{"compound": "In2SnS4", "space_group": "Pnma", "system": "(001) surface", "method": "r²SCAN+rVV10", "ionization potential [eV]": 5.76}
{"compound": "Ba4SbI5", "space_group": "C2/m", "system": "(100) surface plane", "method": "r2SCAN", "ionization potential [eV]": 4.23}
{"compound": "Hf2SnO5", "space_group": "P2_1/c", "system": "(100) surface plane", "method": "r2SCAN", "ionization potential [eV]": 5.83}
{"compound": "TlY2Pa3O12", "space_group": "P-3m1", "system": "(01-12) surface plane", "method": "r2SCAN", "ionization potential [eV]": 6.68}
{"compound": "AlTe3", "space_group": "P-3m1", "system": "(0001) surface plane", "method": "r²SCAN+D4", "ionization potential [eV]": 4.46}
{"compound": "chalcopyrite CuGaS2", "space_group": "I-42d", "system": "(110) surface", "method": "r²SCAN+rVV10", "ionization potential [eV]": 5.52}
{"compound": "AgInZrSe2S2", "space_group": "Imma", "system": "(001) surface plane", "method": "r2SCAN", "ionization potential [eV]": 5.66}
{"compound": "Ba2ZnO3", "space_group": "Imm2", "system": "(010) surface plane", "method": "r2SCAN", "ionization potential [eV]": 2.35}
{"compound": "CdBe4Te5", "space_group": "I-4", "system": "(210) surface", "method": "r²SCAN+rVV10", "ionization potential [eV]": 5.55}
{"compound": "Al2(TeO3)3", "space_group": "P6_3/m", "system": "(10-11) surface plane", "method": "r²SCAN+rVV10", "ionization potential [eV]": 6.82}
{"compound": "GaAl3N4", "space_group": "I-42m", "system": "(102) surface plane", "method": "r2SCAN", "ionization potential [eV]": 5.79}
{"compound": "SbAsS3", "space_group": "Pnma", "system": "(001) surface", "method": "r²SCAN+rVV10", "ionization potential [eV]": 5.70}